{"compound": "reaction MoBr2(CO)(g) → MoBr2(g) + CO(g)", "method": "B2GP-PLYP-D3(BJ)//ωB97X-D3(BJ)", "remark": "not checked against measurements", "bond strength (BDE, 0 K) [eV]": 1.12}
{"compound": "splitting of a free NbF5(C2H4) molecule into neutral NbF4(C2H4) and F fragments", "method": "ωB97M-V//ωB97X-D3(BJ)", "remark": "not checked against measurements", "bond strength (BDE, 0 K) [eV]": 5.10}
{"compound": "gas-phase dissociation NEt3 → NEt2 + C2H5", "system": "parent molecule: triethylamine", "method": "ωB97M-V//ωB97X-D3(BJ)", "remark": "not checked against measurements", "bond strength (BDE, 0 K) [eV]": 3.13}
{"compound": "gas-phase dissociation CuCp(N2) → CuCp + N2", "method": "B2GP-PLYP-D3(BJ)//ωB97X-D3(BJ)", "remark": "not checked against measurements", "bond strength (BDE, 0 K) [eV]": 1.21}